First-principles data

1. methylated amorphous SiO2 (a model of SiOCH), with 2.8 Si-CH3 and 1.4 OH per nm², (diisopropylamino)silane adsorbed, 1.45 nm² cell: transition-state theory on r2SCAN+rVV10 (remark: not checked against measurements; one patch of a glass that a learned potential made; the slab may have a lower form) Arrhenius activation energy for molecular desorption (250 °C) 0.66 eV, log10 of the pre-exponential factor for molecular desorption in s⁻¹ at 250 °C 18.7, base-10 logarithm of the rate constant for desorption of the intact molecule in s⁻¹ at 150 °C 10.8, base-10 logarithm of the rate constant for desorption of the intact molecule in s⁻¹ at 250 °C 12.4
2. amorphous HfO<sub>2</sub> surface bearing 6.7 OH groups per nm², (ethylcyclopentadienyl)(pyrrolyl)ruthenium adsorbed, 1.19 nm² cell: transition-state theory on HSE06-D3(BJ)//r2SCAN+rVV10 (remark: not checked against measurements; one patch of a glass that a learned potential made) Arrhenius activation energy for molecular desorption (250 °C) 2.00 eV, base-10 logarithm of the rate constant for desorption of the intact molecule in s⁻¹ at 150 °C -5.2, base-10 logarithm of the rate constant for desorption of the intact molecule in s⁻¹ at 250 °C -0.6, base-10 logarithm of the rate constant for desorption of the intact molecule in s⁻¹ at 350 °C 2.5, base-10 logarithm of the rate constant for desorption of the intact molecule in s⁻¹ at 450 °C 4.7